Task: estimate the r2SCAN+rVV10 result for a gain peak (mostly the O-H stretch of weakly hydrogen-bonded OH bonded to Si) in the infrared difference spectrum (after less before, reacting groups only, field normal to the surface, 20 cm-1 line width) of the step O-HfCl3* + H2Se → O-HfCl2(SeH)* + HCl (earlier: HfCl4 binds at O-H and loses Cl as HCl) on α-cristobalite SiO2(101) with 4.9 single silanols per nm² (1.6 nm² cell) (remark: such values missed their lab check in r2SCAN+rVV10; the product may have lower forms).
Answer: harmonic wavenumber 3404 cm-1